According to MACE-MPA-0 (machine-learned potential), AlB2-type HfB2 (-0.8% [0001] uniaxial strain) has an energy relative to the unstrained cell of 0.756 meV/atom and a uniaxial stress, positive in tension of -3.077 GPa. At the PBE+D3(BJ) level, HfSnSe4 in P-3m1 (+0.8% (0001) biaxial strain) shows an energy relative to the unstrained cell of 1.253 meV/atom and a mean in-plane stress, positive in tension of 1.025 GPa.